DFT results

HSE06 run on trigonal ordered In0.25Al0.75Sb [P3m1, #156], under biaxial strain of +2% in the (11-20) plane finished: lattice constant a = 4.468 Å, lattice constant c = 14.85 Å, density = 4.489 g/cm³, mean distance to the nearest neighbour = 2.717 Å, shortest distance from In to its first shell of neighbours = 2.786 Å, longest distance from In to its first shell of neighbours = 2.872 Å
PBEsol+DMFT run on alpha-Ti [P63/mmc], +4.5% shear strain between [11-20] and [1-100] finished: largest lasting moment of a d shell in the paramagnet = 0.167 μB, largest instantaneous moment of a d shell = 1.683 μB, mass enhancement of the quasiparticles = 1.217
HSE06 run on LiGaSeS [I212121], +1.5% biaxial strain in the (001) plane finished: volume = 21.9 Å³ per atom
HSE06 run on ZrMo2Te6 [P-31m] (remark: doubtful: it includes the strain energy of another functional's geometry) finished: energy of formation = -0.34 eV per atom